Relaxed structures from a DFT study of these cases:
- W on Ga's site with added H near the interface of amorphous HfO2 on amorphous InGaZnO4
- W on Ga's site near the interface of amorphous HfO2 on amorphous InGaZnO4

They can include metastable forms and reference structures, such as a clean host or a free molecule. Learned potentials proposed many of the starting structures, and made any amorphous part.

A periodic cell (Ga19HHf40In20O160WZn20, charge +4), relaxed in r2SCAN:
261
Lattice="11 0 0 0 11 0 0 0 26.3517" pbc="T T T"
O 7.911 1.102 0.077
O 6.097 8.413 0.102
In 1.802 9.385 0.296
O 5.321 0.057 0.384
O 4.384 5.492 0.627
Ga 0.91 4.475 0.742
O 3.482 8.256 0.748
O 10.405 5.658 0.823
Zn 5.498 1.968 0.91
In 9.588 2.237 0.867
O 0.267 8.041 1.212
O 7.269 5.47 1.633
Zn 7.007 7.507 1.565
O 7.64 9.815 1.567
In 1.958 1.228 1.748
Zn 3.55 4.051 1.705
In 4.981 9.63 1.832
In 9.74 9.623 1.901
O 0.793 10.425 1.883
O 3.81 2.213 1.984
O 0.803 2.966 1.973
O 1.843 5.559 2.064
Zn 7.395 0.632 2.152
Ga 9.082 5.542 2.155
In 3.699 6.685 2.322
O 8.809 7.496 2.27
O 6.728 2.452 2.401
O 9.366 0.828 2.596
O 9.279 3.704 2.613
Ga 0.694 6.95 2.639
O 3.32 10.7 2.572
Zn 6.298 4.277 2.8
O 5.438 7.809 2.809
O 4.532 4.661 3.324
O 1.902 8.12 3.42
O 5.871 10.955 3.406
Ga 1.853 10.02 3.491
Zn 4.357 1.214 3.608
O 10.438 6.01 3.651
In 0.165 3.876 3.759
Zn 8.204 2.549 3.919
O 1.272 0.84 4.065
O 10.178 9.276 4.138
In 8.924 7.542 4.434
In 10.221 0.452 4.542
O 7.499 5.93 4.548
O 3.649 6.643 4.566
In 5.705 7.199 4.833
Ga 6.839 10.4 4.844
O 7.21 8.65 5.037
O 10.078 2.619 5.088
O 8.177 0.667 5.238
O 6.812 3.103 5.187
O 1.568 4.32 5.163
In 3.627 4.465 5.226
O 2.754 9.905 5.157
O 3.789 2.139 5.334
Ga 2.755 8.07 5.302
Ga 7.034 4.741 5.873
In 2.123 0.79 6.06
Zn 10.989 8.852 6.116
Zn 5.49 2.044 6.207
O 5.384 5.448 6.231
O 5.859 0.05 6.29
O 1.372 7.567 6.355
O 0.14 10.751 6.383
O 4.484 8.232 6.482
Zn 1.199 5.672 6.583
O 9.585 7.37 6.559
Ga 10.509 3.037 6.831
Ga 7.854 0.891 7.112
O 10.506 4.842 7.106
Ga 4.695 9.916 7.197
O 2.967 5.156 7.383
O 0.925 2.017 7.528
O 7.976 4.832 7.465
Zn 4.397 6.608 7.51
O 8.646 10.296 7.651
O 3.177 10.858 7.693
O 6.565 2.085 7.917
O 9.218 2.109 7.873
W 9.227 6.189 7.952
In 10.456 0.232 8.332
H 0.38 7.85 8.475
O 7.853 7.226 8.626
O 0.003 6.963 8.686
O 5.572 9.931 8.789
O 0.729 9.512 8.957
In 7.912 3.415 9.141
Ga 3.354 4.728 9.151
In 7.577 9.3 9.169
Ga 2.445 10.168 9.236
Zn 5.837 0.919 9.274
Zn 1.634 2.37 9.258
O 4.439 6.301 9.408
O 3.49 2.973 9.506
O 9.497 5.358 9.607
O 7.552 0.252 9.931
O 3.458 8.883 10.109
O 2.074 0.65 10.259
O 2.114 5.531 10.339
O 10.246 0.134 10.424
O 6.534 4.438 10.403
Ga 10.846 6.542 10.54
In 6.212 6.455 10.653
O 9.636 8.098 10.729
Ga 0.003 9.401 10.723
Ga 3.04 7.159 10.755
O 6.455 8.534 10.841
O 4.902 0.608 10.867
Ga 4.966 9.742 10.904
O 8.536 2.797 11.049
O 0.825 2.946 10.974
O 1.239 7.812 11.192
In 3.455 1.891 11.441
In 8.472 0.705 11.659
Zn 0.715 0.884 11.716
Ga 1.635 4.411 11.832
Zn 6.785 3.282 12.016
O 10.95 5.402 11.984
O 4.427 6.647 12.038
O 3.369 3.846 12.246
In 10.023 3.459 12.316
O 0.436 9.899 12.504
In 8.724 8.148 12.599
O 4.466 9.576 12.71
O 7.089 6.95 12.82
O 6.903 1.551 12.918
O 10.301 1.473 13.008
O 8.461 10.087 12.984
O 2.327 1.152 13.118
Ga 4.351 5.1 13.105
Ga 1.098 8.245 13.116
Zn 5.462 8.054 13.265
O 6.036 4.345 13.443
O 2.017 6.549 13.482
O 0.882 3.797 13.628
O 10.423 7.525 13.664
Zn 3.266 10.46 13.893
Zn 10.041 10.644 13.918
O 9.246 4.625 13.966
Zn 7.545 5.595 14.057
Hf 0.147 5.697 14.263
Hf 1.095 1.973 14.593
O 1.978 8.8 14.69
Hf 6.768 1.118 14.838
O 4.144 5.297 14.927
O 4.942 7.921 15.125
Hf 3.056 7.071 15.3
O 0.279 0.11 15.374
O 8.408 0.156 15.441
O 5.002 2.067 15.529
O 10.298 2.538 15.64
O 7.471 2.856 15.588
Hf 5.633 3.993 15.649
O 5.691 10.611 15.742
O 2.919 10.976 15.7
O 1.565 5.783 15.839
O 2.134 2.737 16.007
O 7.168 5.408 15.96
O 10.059 5.897 16.004
Hf 9.038 4.133 16.196
Hf 9.72 0.896 16.641
Hf 1.429 9.779 16.649
O 7.778 8.25 16.718
Hf 5.944 8.797 16.656
Hf 4.356 0.655 17.014
O 2.666 8.052 17.094
O 10.911 8.219 17.116
O 5.333 4.315 17.547
Hf 0.497 6.318 17.459
O 10.971 4.155 17.568
Hf 1.887 3.378 17.827
O 5.275 7.353 17.935
O 10.68 10.576 17.857
O 8.36 4.473 18.044
O 5.974 1.421 18.116
Hf 9.155 8.732 18.144
O 2.564 10.568 18.143
Hf 6.813 5.942 18.186
O 9.341 1.947 18.303
O 3.524 2.186 18.338
O 5.093 9.956 18.259
O 2.152 5.295 18.56
O 8.17 10.472 18.554
O 1.029 2.038 18.987
Hf 3.649 8.503 19.004
O 8.188 7.167 19.112
Hf 5.31 3.139 19.227
Hf 9.93 3.739 19.307
O 10.628 6.074 19.316
Hf 9.831 0.437 19.688
O 1.73 7.856 19.665
Hf 6.505 0.321 19.811
Hf 2.604 0.833 19.839
O 6.023 5.176 19.829
O 10.034 8.868 20.03
O 6.956 2.448 20.242
O 4.656 1.276 20.43
Hf 1.455 5.857 20.411
O 3.132 9.911 20.545
O 8.76 4.782 20.561
O 4.37 7.57 20.621
O 0.65 0.09 20.652
O 0.542 4.1 20.739
O 9.805 2.211 20.773
O 4.174 3.835 20.775
Hf 9.305 6.72 20.91
O 8.262 0.172 20.954
Hf 0.826 9.087 21.097
O 6.078 9.95 21.412
O 2.352 2.011 21.506
Hf 4.761 5.713 21.583
Hf 7.616 3.618 21.758
O 0.232 7.034 21.761
Hf 0.464 2.36 21.91
O 7.944 7.847 21.865
O 2.633 5.976 22.016
Hf 4.277 9.244 22.241
Hf 4.223 2.365 22.336
O 6.577 5.247 22.364
Hf 8.001 9.791 22.427
O 2.18 8.701 22.61
O 10.149 9.55 22.632
O 4.076 0.242 22.843
O 6.252 2.471 22.889
O 9.021 5.708 22.874
O 5.139 7.44 23.108
O 8.824 2.969 23.244
O 4.238 4.333 23.176
O 0.644 0.907 23.476
O 0.531 3.518 23.537
Hf 1.633 6.982 23.492
Hf 7.31 6.774 23.591
O 8.609 0.17 24.032
O 7.327 8.811 24.136
O 3.379 2.221 24.341
Hf 9.78 4.503 24.36
Hf 10.483 10.48 24.416
O 6.204 0.348 24.51
Hf 7.428 2.01 24.546
O 4.027 9.3 24.526
O 0.16 6.113 24.618
O 3.032 6.335 24.776
Hf 4.205 0.285 24.856
O 0.7 8.697 24.948
Hf 1.27 2.139 25.003
O 5.888 5.886 24.953
Hf 4.116 4.345 25.125
O 8.546 6.413 25.274
Hf 4.617 7.503 25.306
O 8.363 3.622 25.625
O 5.705 3.105 25.69
Hf 7.308 10.082 25.809
O 10.862 3.427 25.914
Hf 10.215 7.357 25.904
O 10.871 0.9 25.954
O 9.367 9.33 25.959
O 2.434 0.426 26.055
O 2.388 3.734 26.157
Zn 6.958 4.838 26.194

A periodic cell (Ga19HHf40In20O160WZn20, charge +4), relaxed in r2SCAN:
261
Lattice="11 0 0 0 11 0 0 0 26.3517" pbc="T T T"
O 7.917 1.078 0.043
O 6.102 8.394 0.093
In 1.814 9.377 0.286
O 5.311 0.04 0.365
O 4.392 5.464 0.607
O 3.491 8.239 0.749
Ga 0.917 4.474 0.75
O 10.418 5.657 0.825
Zn 5.498 1.954 0.897
In 9.555 2.254 0.864
O 0.304 8.039 1.189
O 7.633 9.816 1.544
Zn 7.017 7.493 1.563
In 1.955 1.216 1.728
Zn 3.551 4.02 1.691
O 7.25 5.445 1.666
In 4.971 9.618 1.82
In 9.739 9.655 1.851
O 0.801 10.437 1.855
O 3.816 2.182 1.969
O 0.859 2.981 1.992
Zn 7.393 0.622 2.135
O 1.865 5.573 2.053
Ga 9.077 5.55 2.158
O 8.826 7.475 2.224
O 6.778 2.45 2.315
In 3.74 6.65 2.313
O 9.343 0.908 2.622
O 9.315 3.728 2.607
Ga 0.706 6.952 2.622
O 3.299 10.674 2.58
O 5.456 7.811 2.808
Zn 6.323 4.221 2.872
O 4.531 4.638 3.3
O 5.862 10.954 3.383
O 1.861 8.125 3.467
Ga 1.818 10.011 3.51
Zn 4.308 1.167 3.604
O 10.466 6.023 3.66
In 0.175 3.871 3.766
Zn 8.273 2.499 3.874
O 10.117 9.342 3.932
O 1.243 0.802 4.097
In 9.035 7.593 4.42
O 3.669 6.641 4.543
In 10.213 0.353 4.591
O 7.572 5.981 4.579
In 5.75 7.199 4.828
Ga 6.845 10.383 4.797
O 10.082 2.591 5.081
O 6.817 3.158 5.059
O 7.26 8.657 5.056
O 8.177 0.641 5.247
O 1.577 4.309 5.177
In 3.64 4.463 5.203
O 2.782 9.893 5.176
O 3.774 2.122 5.31
Ga 2.738 8.05 5.276
Ga 7.092 4.757 5.866
In 2.1 0.773 6.068
Zn 5.523 2.062 6.083
O 5.405 5.432 6.198
O 5.87 0.048 6.252
O 1.518 7.478 6.486
O 4.526 8.214 6.46
O 0.158 10.663 6.457
Zn 1.226 5.603 6.633
O 9.514 7.607 6.622
Ga 10.421 3.042 6.82
H 8.856 8.303 6.819
Zn 0.267 8.764 7.01
Ga 7.782 0.807 7.103
O 10.467 4.864 7.111
Ga 4.685 9.909 7.141
O 3.005 5.097 7.404
O 0.857 2.04 7.537
O 7.958 4.761 7.476
Zn 4.389 6.587 7.473
O 8.634 10.229 7.661
O 3.196 10.886 7.696
O 9.145 2.071 7.849
O 6.493 2.053 7.855
In 10.414 0.32 8.337
W 9.262 6.018 8.255
O 7.897 7.194 8.741
O 5.578 9.928 8.729
O 10.871 6.777 8.763
O 0.728 9.556 8.931
In 7.753 3.314 9.131
Zn 5.755 0.89 9.209
Zn 1.611 2.396 9.246
Ga 3.37 4.747 9.18
In 7.541 9.306 9.2
Ga 2.46 10.208 9.238
O 4.442 6.331 9.406
O 3.453 2.993 9.542
O 9.214 5.024 9.709
O 7.517 0.302 9.884
O 3.502 8.932 10.081
O 2.041 0.673 10.262
O 10.211 0.162 10.416
O 6.403 4.393 10.404
O 2.106 5.603 10.357
In 6.242 6.441 10.648
Ga 0.149 6.664 10.588
Ga 3.14 7.206 10.742
Ga 0.001 9.466 10.714
O 4.875 0.621 10.839
O 9.754 8.075 10.764
O 6.43 8.549 10.851
Ga 4.964 9.772 10.941
O 0.787 2.983 10.955
O 8.452 2.773 11.071
O 1.385 7.937 11.223
In 3.443 1.907 11.448
In 8.413 0.705 11.651
Zn 0.69 0.924 11.728
Ga 1.624 4.413 11.842
O 10.952 5.445 11.936
Zn 6.722 3.261 12.027
O 4.464 6.669 12.044
O 3.364 3.879 12.234
In 9.982 3.493 12.264
O 0.416 9.94 12.505
In 8.786 8.126 12.597
O 4.472 9.598 12.736
O 7.127 6.951 12.784
O 6.823 1.517 12.919
O 8.448 10.067 12.938
O 10.273 1.511 12.999
O 2.315 1.183 13.111
Ga 4.344 5.124 13.111
Ga 1.13 8.312 13.142
Zn 5.504 8.074 13.262
O 6.024 4.359 13.445
O 2.028 6.584 13.49
O 0.865 3.816 13.605
O 10.471 7.557 13.684
O 9.254 4.652 13.936
Zn 3.282 10.504 13.917
Zn 9.991 10.687 13.91
Zn 7.542 5.599 14.044
Hf 0.164 5.714 14.262
Hf 1.076 1.984 14.602
O 2.019 8.851 14.694
Hf 6.736 1.126 14.845
O 4.14 5.314 14.932
O 4.968 7.924 15.114
Hf 3.07 7.095 15.305
O 0.252 0.12 15.362
O 8.392 0.161 15.408
O 4.986 2.085 15.539
O 10.278 2.538 15.644
O 7.463 2.868 15.57
Hf 5.628 4.006 15.65
O 2.874 0.068 15.697
O 5.655 10.616 15.737
O 1.569 5.816 15.838
O 7.17 5.42 15.946
O 2.104 2.799 15.994
O 10.06 5.904 15.989
Hf 9.032 4.144 16.184
Hf 9.691 0.892 16.644
Hf 1.427 9.813 16.649
O 7.784 8.262 16.707
Hf 5.951 8.806 16.657
Hf 4.348 0.664 17.031
O 2.687 8.095 17.085
O 10.918 8.231 17.109
O 5.337 4.332 17.546
Hf 0.486 6.324 17.457
O 10.966 4.169 17.563
Hf 1.884 3.395 17.829
O 10.704 10.598 17.844
O 5.279 7.364 17.926
O 8.358 4.48 18.03
O 5.974 1.435 18.103
Hf 9.164 8.739 18.139
O 2.587 10.588 18.134
Hf 6.815 5.953 18.187
O 9.342 1.954 18.303
O 3.521 2.204 18.331
O 5.114 9.97 18.272
O 8.193 10.498 18.505
O 2.145 5.314 18.552
O 1.026 2.05 18.984
Hf 3.649 8.519 19.007
O 8.191 7.181 19.107
Hf 5.313 3.153 19.226
Hf 9.928 3.739 19.301
O 10.622 6.094 19.312
Hf 9.841 0.439 19.686
O 1.729 7.87 19.66
Hf 6.5 0.327 19.799
Hf 2.6 0.847 19.843
O 6.019 5.194 19.824
O 10.036 8.915 20.013
O 6.958 2.456 20.233
O 4.658 1.283 20.419
Hf 1.453 5.874 20.41
O 8.749 4.782 20.544
O 3.135 9.923 20.539
O 0.661 0.102 20.648
O 4.369 7.578 20.617
O 0.536 4.114 20.73
O 9.802 2.215 20.777
O 4.175 3.842 20.767
O 8.259 0.164 20.928
Hf 9.302 6.707 20.913
Hf 0.821 9.1 21.101
O 6.078 9.953 21.403
O 2.351 2.029 21.501
Hf 4.762 5.72 21.583
Hf 7.624 3.615 21.762
O 0.226 7.044 21.754
Hf 0.463 2.376 21.914
O 7.949 7.842 21.858
O 2.63 5.985 22.011
Hf 4.277 9.245 22.237
Hf 4.226 2.371 22.331
O 6.58 5.243 22.356
Hf 8.002 9.789 22.414
O 2.183 8.704 22.601
O 10.158 9.554 22.615
O 4.071 0.242 22.831
O 6.253 2.467 22.873
O 9.023 5.693 22.862
O 5.142 7.433 23.1
O 4.239 4.337 23.166
O 8.821 2.973 23.259
O 0.641 0.913 23.465
O 0.524 3.526 23.542
Hf 1.629 6.99 23.497
Hf 7.316 6.764 23.592
O 8.608 0.162 24.005
O 7.331 8.802 24.123
O 3.377 2.224 24.328
Hf 9.768 4.511 24.383
Hf 10.481 10.483 24.407
O 6.201 0.341 24.492
Hf 7.421 2.006 24.545
O 4.032 9.294 24.517
O 0.158 6.114 24.615
Hf 4.201 0.284 24.843
O 3.031 6.333 24.77
O 5.899 5.878 24.948
O 0.702 8.695 24.934
Hf 1.26 2.14 25.001
Hf 4.111 4.334 25.116
O 8.559 6.391 25.264
Hf 4.624 7.493 25.296
O 8.352 3.616 25.644
O 5.7 3.087 25.669
Hf 7.298 10.073 25.795
O 10.86 0.902 25.942
O 10.859 3.425 25.926
Hf 10.22 7.355 25.911
O 9.368 9.328 25.946
O 2.43 0.423 26.034
O 2.385 3.727 26.148
Zn 6.924 4.817 26.231

A periodic cell (Ga19HHf40In20O160WZn20, charge +4), relaxed in r2SCAN:
261
Lattice="11 0 0 0 11 0 0 0 26.3517" pbc="T T T"
O 7.9 1.087 0.041
O 6.078 8.414 0.095
In 1.776 9.394 0.29
O 5.287 0.061 0.364
O 4.364 5.484 0.613
Ga 0.877 4.49 0.746
O 3.457 8.259 0.739
O 10.379 5.678 0.849
Zn 5.45 1.976 0.881
In 9.538 2.265 0.865
O 0.265 8.05 1.192
O 7.615 9.824 1.541
O 7.239 5.495 1.618
Zn 7 7.542 1.59
In 1.922 1.23 1.739
Zn 3.496 4.045 1.691
In 4.937 9.643 1.815
In 9.705 9.632 1.887
O 0.76 10.448 1.861
O 3.777 2.207 1.973
O 0.795 2.983 1.981
Zn 7.36 0.637 2.112
O 1.828 5.574 2.056
Ga 9.041 5.585 2.197
O 6.734 2.474 2.289
In 3.691 6.677 2.305
O 8.797 7.506 2.295
O 9.302 0.933 2.635
O 9.259 3.748 2.627
Ga 0.655 6.953 2.624
O 3.273 10.695 2.573
Zn 6.262 4.263 2.735
O 5.403 7.839 2.797
O 4.506 4.655 3.294
O 1.83 8.127 3.447
O 5.85 10.979 3.379
Ga 1.795 10.017 3.497
Zn 4.308 1.2 3.6
O 10.436 6.021 3.68
Zn 8.221 2.493 3.849
In 0.129 3.878 3.763
O 10.1 9.348 3.978
O 1.239 0.809 4.096
O 7.465 6.013 4.475
O 3.62 6.643 4.539
In 8.99 7.612 4.517
In 10.203 0.375 4.59
In 5.683 7.256 4.818
Ga 6.824 10.417 4.811
O 7.207 8.681 5.05
O 10.104 2.583 5.107
O 6.78 3.103 5.06
O 2.769 9.886 5.149
O 8.167 0.662 5.25
O 1.554 4.266 5.178
In 3.611 4.446 5.193
O 3.778 2.131 5.323
Ga 2.695 8.055 5.268
Ga 6.936 4.771 5.695
In 2.13 0.744 6.06
Zn 5.515 2.041 6.144
O 5.327 5.439 6.199
O 5.832 0.059 6.251
O 1.46 7.501 6.471
O 4.488 8.212 6.469
O 0.15 10.675 6.454
Zn 1.205 5.621 6.571
O 9.562 7.289 6.597
Ga 10.619 2.98 6.823
H 8.781 4.322 6.867
Zn 0.172 8.786 6.915
Ga 7.874 0.861 7.108
O 10.502 4.795 7.094
O 7.992 4.76 7.235
Ga 4.699 9.9 7.157
O 2.951 5.113 7.421
Zn 4.325 6.598 7.487
O 0.984 1.975 7.56
O 8.679 10.271 7.668
O 3.196 10.848 7.694
O 9.245 2.092 7.845
O 6.586 2.072 7.88
W 9.412 6.224 8.154
In 10.449 0.299 8.378
O 5.613 9.931 8.727
O 10.956 6.854 8.837
O 7.925 7.141 8.825
O 0.735 9.546 8.943
In 7.571 9.286 9.149
Zn 5.845 0.891 9.222
In 7.883 3.343 9.178
Ga 3.356 4.738 9.187
Ga 2.475 10.175 9.243
Zn 1.664 2.355 9.292
O 9.271 4.92 9.432
O 4.454 6.306 9.411
O 3.495 2.988 9.551
O 7.573 0.258 9.908
O 3.54 8.911 10.074
O 2.095 0.637 10.288
O 6.47 4.389 10.41
O 2.117 5.585 10.398
O 10.253 0.151 10.458
In 6.303 6.437 10.616
Ga 0.198 6.635 10.666
Ga 0.036 9.447 10.737
O 4.934 0.613 10.835
Ga 3.181 7.19 10.757
O 9.807 8.04 10.816
O 6.465 8.541 10.834
Ga 5.003 9.761 10.935
O 0.828 2.943 10.983
O 8.499 2.751 11.13
O 1.436 7.926 11.257
In 3.503 1.889 11.457
In 8.438 0.677 11.679
Zn 0.74 0.901 11.759
Ga 1.657 4.362 11.879
Zn 6.761 3.254 12.038
O 10.971 5.397 11.976
O 4.507 6.658 12.046
O 3.411 3.86 12.247
In 10.028 3.437 12.337
O 0.445 9.918 12.532
In 8.821 8.104 12.631
O 4.503 9.594 12.736
O 7.156 6.941 12.795
O 6.839 1.502 12.935
O 10.323 1.468 13.045
O 8.461 10.043 12.97
O 2.364 1.176 13.11
Ga 4.387 5.118 13.11
Ga 1.167 8.301 13.172
Zn 5.534 8.066 13.258
O 6.059 4.345 13.459
O 2.06 6.577 13.523
O 0.908 3.773 13.639
O 10.514 7.53 13.709
Zn 3.319 10.497 13.937
Zn 10.01 10.655 13.919
O 9.28 4.625 13.976
Zn 7.573 5.59 14.056
Hf 0.203 5.682 14.288
Hf 1.161 1.907 14.663
O 2.07 8.866 14.713
Hf 6.728 1.116 14.856
O 4.17 5.312 14.932
O 4.992 7.919 15.116
Hf 3.101 7.084 15.321
O 0.224 0.076 15.385
O 8.357 0.136 15.443
O 4.987 2.09 15.541
O 7.479 2.848 15.589
O 2.78 0.199 15.666
O 10.316 2.51 15.669
Hf 5.647 4.004 15.655
O 5.588 10.608 15.719
O 1.593 5.816 15.869
O 2.125 2.864 16.012
O 7.189 5.411 15.958
O 10.079 5.894 16.003
Hf 9.058 4.122 16.196
Hf 9.674 0.882 16.65
O 7.792 8.273 16.7
Hf 5.957 8.811 16.661
Hf 1.417 9.808 16.657
Hf 4.329 0.677 17.025
O 2.702 8.106 17.092
O 10.925 8.237 17.111
O 5.335 4.335 17.549
Hf 0.487 6.329 17.47
O 10.963 4.171 17.581
Hf 1.88 3.409 17.85
O 5.287 7.365 17.922
O 10.695 10.594 17.861
O 8.362 4.479 18.039
O 5.95 1.436 18.091
Hf 9.161 8.742 18.139
O 2.602 10.595 18.112
Hf 6.818 5.943 18.188
O 9.333 1.956 18.307
O 3.51 2.208 18.341
O 5.12 9.974 18.282
O 8.184 10.497 18.506
O 2.146 5.326 18.57
O 1.018 2.042 18.987
Hf 3.65 8.521 19.007
O 8.185 7.183 19.102
Hf 5.299 3.155 19.226
Hf 9.919 3.743 19.311
O 10.616 6.098 19.321
Hf 9.827 0.445 19.689
O 1.721 7.875 19.658
Hf 6.479 0.321 19.791
Hf 2.589 0.85 19.842
O 6.023 5.182 19.83
O 10.023 8.9 20.022
O 6.947 2.453 20.219
O 4.647 1.287 20.419
Hf 1.443 5.879 20.421
O 3.122 9.925 20.533
O 8.748 4.79 20.559
O 4.36 7.574 20.613
O 0.648 0.102 20.651
O 0.535 4.113 20.73
O 9.791 2.217 20.782
O 4.16 3.849 20.769
O 8.239 0.168 20.924
Hf 9.293 6.726 20.914
Hf 0.814 9.102 21.098
O 6.058 9.96 21.399
O 2.341 2.029 21.497
Hf 4.747 5.724 21.587
Hf 7.595 3.621 21.746
O 0.218 7.052 21.761
O 7.924 7.855 21.849
Hf 0.453 2.373 21.912
O 2.619 5.995 22.022
Hf 4.261 9.254 22.239
Hf 4.208 2.377 22.334
O 6.565 5.25 22.362
Hf 7.985 9.799 22.411
O 2.17 8.714 22.602
O 10.135 9.562 22.618
O 4.053 0.251 22.83
O 6.233 2.47 22.864
O 9.015 5.729 22.866
O 5.125 7.446 23.098
O 8.793 2.99 23.244
O 4.222 4.343 23.17
O 0.627 0.918 23.468
O 0.505 3.53 23.536
Hf 1.612 7.003 23.504
Hf 7.296 6.781 23.583
O 8.588 0.175 24.002
O 7.311 8.814 24.119
O 3.353 2.231 24.33
Hf 9.753 4.515 24.362
Hf 10.459 10.492 24.408
O 6.179 0.351 24.492
Hf 7.399 2.017 24.539
O 4.013 9.306 24.513
O 0.144 6.116 24.625
Hf 4.178 0.293 24.844
O 3.014 6.345 24.772
O 5.871 5.894 24.941
O 0.68 8.701 24.933
Hf 1.241 2.151 25.004
Hf 4.095 4.35 25.121
O 8.531 6.398 25.265
Hf 4.604 7.509 25.3
O 8.341 3.618 25.631
O 5.683 3.103 25.656
Hf 7.282 10.083 25.791
O 10.838 0.917 25.941
O 10.835 3.443 25.918
Hf 10.195 7.361 25.906
O 9.345 9.332 25.941
O 2.406 0.433 26.039
O 2.361 3.742 26.154
Zn 6.953 4.862 26.185
